r2SCAN with HSE06 band edges predicts that Lu3Ga/Al2O3 (remark: a learned potential made the glass; doubtful) has a Schottky barrier to the valence band of 4.955 eV.
r2SCAN with HSE06 band edges predicts that CoTi/HfO2 (remark: a learned potential made the glass; doubtful) has a Schottky barrier to the valence band of 4.187 eV.
r2SCAN with HSE06 band edges predicts that crystalline Hf3YN4/HfSiO4, interfacial oxygen 7 nm⁻² (remark: a learned potential made the glass; doubtful) has a Schottky barrier to the valence band of 4.07 eV.
r2SCAN with hybrid band edges gives Y0.9Si0.1O1.55 in contact with GaN (remark: a learned potential made the glass) a valence-band offset ΔE_v (barrier for holes) of 1.277 eV.
r2SCAN with HSE06 band edges gives Be3Bi/HfSiO4 (remark: a learned potential made the glass; doubtful) a Schottky barrier to the valence band of 4.745 eV.
r2SCAN with HSE06 band edges gives crystalline Ta3Ir/ZrO2, interfacial oxygen 2 nm⁻² (remark: a learned potential made the glass; doubtful) a Schottky barrier to the valence band of 3.899 eV.
r2SCAN with HSE06 band edges predicts that crystalline Hf3Pb on amorphous ZrO2 (remark: a learned potential made the glass; doubtful) has a Schottky barrier to the valence band of 4.267 eV.
r2SCAN+rVV10 with HSE06 band edges gives Pm-3m NiAl(110) on Fm-3m PbS(100) (remark: this method failed a lab check: a barrier's change between two metals on one substrate) a Schottky barrier to the valence band of 0.38 eV.